Computed values

## interstitial H in amorphous In-Ga-Zn oxide (In:Ga:Zn = 2:2:1), mean over sites
r²SCAN results
remark: a learned potential made the glass; not checked against measurements; leaves out levels buried in the valence band, so may be too shallow; some of its traps are shallow in r2SCAN, and may ionise in a larger cell
filled Kohn-Sham defect level relative to the conduction band minimum (charge -1, as a hydroxyl beside two trapped electrons): -0.39 eV